DFT results

PBE gives titanium monoaluminide [P6̄m2] (under biaxial strain of -1.6% in the (112̄0) plane) a minimum optical phonon frequency ω_min at the Γ point (imaginary modes negative) of 169.8 cm-1.
PBEsol predicts that TiTaC₂ [P4/mmm] (using the ZrTaC₂ cell parameters) has a minimum optical phonon frequency ω_min at the Γ point (imaginary modes negative) of 201.5 cm-1.
PBEsol gives Na₂CuBr₃ [P3̄m1] a minimum optical phonon frequency ω_min at the Γ point (imaginary modes negative) of 34.74 cm-1, a one-third of the trace of the high-frequency dielectric tensor of 3.993 and an orientationally averaged refractive index in the long-wavelength limit of 1.998.
PET-MAD-S 1.6 (machine-learned potential) predicts that SnGeS₂ [R3̄m] has a minimum optical phonon frequency ω_min at the Γ point (imaginary modes negative) of -107.4 cm-1.
PET-MAD-S 1.6 (machine-learned potential) predicts that Sc4Ga3AlN8 [P-4] has a minimum optical phonon frequency ω_min at the Γ point (imaginary modes negative) of 142.7 cm-1.
PBE gives Li₂PbAl [P4/mmm] a minimum optical phonon frequency ω_min at the Γ point (imaginary modes negative) of -64.77 cm-1.
CHGNet 0.3.0 (machine-learned potential) predicts that HgZn₂SeTe₂ [P3m1] (remark: doubtful: it relaxed to a cell whose proportions differ from the given one's by over 8%) has a minimum optical phonon frequency ω_min at the Γ point (imaginary modes negative) of -65.96 cm-1.
PET-OMAD-S (machine-learned potential) gives In₆P₅As [Cm] a minimum optical phonon frequency ω_min at the Γ point (imaginary modes negative) of 49.63 cm-1.
EAM (force field) predicts that CoPt2Fe [I-4m2] has a minimum optical phonon frequency ω_min at the Γ point (imaginary modes negative) of 125.1 cm-1.
PET-OMat-S (machine-learned potential) gives Ta₂Nb₂WC₅ [Imm2] a minimum optical phonon frequency ω_min at the Γ point (imaginary modes negative) of 52.40 cm-1.
PBE predicts that a freestanding sheet of indium monoiodide (ε_yy = +1%, other strain components zero, y in-plane and ⊥ shortest lattice vector) has a minimum optical phonon frequency ω_min at the Γ point (imaginary modes negative) of 25.65 cm-1.
PBE predicts that NbSn2O6 [P-3m1] has a minimum optical phonon frequency ω_min at the Γ point (imaginary modes negative) of -43.35 cm-1.